{"compound": "orthorhombic Bi2Ba3", "space_group": "#62", "system": "temperature: 300, bands: hse06, carriers: holes, doping: 19", "method": "AMSET without the carriers' screening of phonons (r2SCAN's bands fitted to HSE06's, with spin-orbit coupling)", "S (AMSET, p = 10¹⁹ cm⁻³, T = 300 K) [μV K⁻¹]": 206, "AMSET-calculated p-type power factor maximized over carrier concentration at 300 K [μW/(cm K²)]": 2.7, "maximum p-type power factor along the best axis at 300 K from AMSET [μW/(cm K²)]": 5.8, "best-to-worst-axis S²σ ratio at 300 K from AMSET, at the hole concentration that maximises the best-axis S²σ": 4.9, "p-type zT_max at 300 K for an assumed κ_lat": 0.08}
{"compound": "trigonal Cu2Pb4Se3S2", "space_group": "#164", "method": "DFT (r2SCAN)", "ΔH_f [eV/atom]": -0.49}
{"compound": "murdochite-type MnMg6O8", "system": "temperature: 300", "method": "hybrid DFT (HSE06)", "proportion of heat-carrying phonon scattering due to 4-phonon interactions at 300 K (Peierls-Boltzmann equation, HSE06 hybrid functional) [%]": 3.7, "cutoff MFP giving half of the total lattice thermal conductivity at 300 K by the BTE with the HSE06 hybrid functional [nm]": 41.6, "HSE06 isotope effect P = κ_pure/κ_nat − 1 on the lattice thermal conductivity at 300 K [%]": 3.3}
{"compound": "monoclinic FeMn8Ge7N16", "space_group": "#3", "method": "DFT (r2SCAN)", "ΔH_f [eV/atom]": -0.38}
{"compound": "orthorhombic Rh2Cr3O12", "space_group": "#60", "method": "r2SCAN+U with independent particles and r2SCAN+U's gap", "difference in optical absorption threshold between polarizations [eV]": 0.03, "independent-particle electronic dielectric constant": 9.32, "optical absorption coefficient α at 589 nm [per μm]": 32.43, "theoretical maximum solar cell efficiency for a film 30 nm thick [%]": 9.4}
{"compound": "tetragonal Sn4ZnNa2Ge", "space_group": "#122", "system": "(103) face", "method": "DFT (r2SCAN)", "WF [eV]": 3.84}
{"compound": "Cu3H2", "space_group": "R-3c", "method": "linear response in PBEsol", "electron-phonon interaction constant λ": 0.85}
{"compound": "Cu2TiTe3", "space_group": "Pmmn", "method": "r2SCAN+rVV10", "ΔE vs. competing phases [meV atom⁻¹]": 53}
{"compound": "orthorhombic InCd3", "space_group": "#63", "method": "r2SCAN+rVV10", "net transport spin polarization along the majority-spin direction [%]": 0.00, "Fermi velocity (RMS average) [10⁵ m/s]": 13.10, "minimum plasma frequency over all directions [eV]": 5.77, "ρλ figure of merit [10⁻¹⁶ Ω m²]": 12.2, "ρλ along the best axis [10⁻¹⁶ Ω m²]": 10.3, "worst-axis ρλ product [10⁻¹⁶ Ω m²]": 18.3}
{"compound": "GaSiAsSe", "space_group": "C2/m", "method": "DFT (r2SCAN)", "ε_elec from r2SCAN": 8.69}
{"compound": "rhombohedral SiS2F12", "space_group": "#166", "system": "(11-23) face", "method": "r2SCAN+rVV10", "remark": "perhaps lowered by a distortion", "γ_surf [J m-2]": 0.11}
{"compound": "corundum-type Ta2Mg4O9", "space_group": "#165", "method": "hybrid DFT (HSE06)", "calculated band gap E_g [eV]": 5.98}
{"compound": "tetragonal AlGa2Sc", "space_group": "#123", "method": "DFT (r2SCAN)", "median-to-maximum ratio of the plasma frequencies along the three principal axes": 1, "integrated solar absorptance A_sol of an optically flat surface [%]": 36, "daylight transmittance at a film thickness of 10 nm [%]": 9, "negative of the ratio of the real to the imaginary part of the permittivity at 250 nm": 0.55, "reflectance (250 nm) [%]": 59, "polarised reflectance contrast ΔR at 250 nm [points]": 2}
{"compound": "triclinic GaIn15Zn4O4N16", "space_group": "#1", "method": "r2SCAN+rVV10 with the gap of HSE06, with independent particles", "film k at 193 nm": 1.19, "film n at 193 nm": 2.22}
{"compound": "triclinic TlCs2Ge3F9", "space_group": "#1", "method": "DFT (r2SCAN)", "average volume per atom [Å3/atom]": 21.6}
{"compound": "rhombohedral La2AsP", "space_group": "#166", "system": "temperature: 300", "method": "Boltzmann equation in PET-MAD, on a structure that the potential relaxed and DFT didn't", "mean lattice thermal conductivity κ_L at 300 K (BTE, machine learning potential) [W m⁻¹ K⁻¹]": 9.46, "lattice thermal conductivity along the most conductive direction at 300 K from the Boltzmann transport equation with a machine-learned potential [W m⁻¹ K⁻¹]": 10.67, "lowest principal lattice thermal conductivity (LTC) at 300 K from a phonon BTE calculation with a machine learning potential (MLP) [W m⁻¹ K⁻¹]": 8.85, "highest-to-lowest directional ratio of lattice thermal conductivity κ_l at 300 K obtained by solving the BTE with a machine learning potential (MLP)": 1.21, "orientation-averaged phonon thermal conductivity at 300 K excluding phonon-isotope scattering (BTE with MLIP force constants) [W m⁻¹ K⁻¹]": 9.46, "average phonon linewidth-to-frequency ratio at 300 K from the Boltzmann transport equation with a machine-learned interatomic potential [%]": 0.99}
{"compound": "monoclinic Sc6AsSe5", "space_group": "#12", "method": "DFT (r2SCAN)", "shear modulus of elasticity [GPa]": 48, "tensile modulus [GPa]": 121}
{"compound": "hexagonal BiLaBr6", "space_group": "#174", "method": "DFT (r2SCAN)", "magnetic moment per atom [μ_B/atom]": 0.00}
{"compound": "tetragonal Bi3In5", "space_group": "#140", "method": "r2SCAN+rVV10", "net transport spin polarization along the majority-spin direction [%]": 0.00, "Fermi velocity (RMS average) [10⁵ m/s]": 5.89, "minimum plasma frequency over all directions [eV]": 3.79, "ρλ figure of merit [10⁻¹⁶ Ω m²]": 18.9, "ρλ along the best axis [10⁻¹⁶ Ω m²]": 18.3, "worst-axis ρλ product [10⁻¹⁶ Ω m²]": 20.0}
{"compound": "cubic In3O4", "space_group": "#227", "method": "r2SCAN, from the optical spectrum", "intraband plasma energy ħω_p [eV]": 3.07}
{"compound": "rhombohedral MoIn6O12", "space_group": "#148", "method": "Boltzmann equation in r2SCAN", "r2SCAN BTE coherent share of κ_lat at 300 K [%]": 34.13, "ratio of κ_L in the most conductive direction to that in the least conductive at 300 K (Boltzmann transport, r²SCAN)": 1.20, "lowest directional κ_L at 300 K (r2SCAN) [W m⁻¹ K⁻¹]": 2.10, "⟨Γ/ω⟩ (phonon BTE, r2SCAN, 300 K) [%]": 5.93, "r2SCAN BTE lattice thermal conductivity at 300 K, averaged over x, y and z [W m⁻¹ K⁻¹]": 2.21}
{"compound": "cubic InPd2Ti3O", "space_group": "#227", "method": "DFT (PBEsol)", "crystal density [g/cm³]": 7.99, "ΔE vs. competing phases [meV atom⁻¹]": 55, "total DOS at the Fermi energy [per eV per atom]": 0.75}
{"compound": "Cu7Ni4Ti2VO14", "space_group": "C2/m", "method": "DFT (r2SCAN)", "remark": "the magnetic order is undecided", "magnetic moment per atom [μ_B/atom]": 0.29}
{"compound": "monoclinic Rh4InY3O12", "space_group": "#6", "system": "gap: own, wavelength: 193, period: 100, width: 30, height: 150", "method": "Meep, on r2SCAN with the gap of VASP's r2SCAN", "wire-grid polarizer extinction ratio at 193 nm [dB]": 31.7, "193 nm transmittance as a wire-grid polarizer [%]": 28}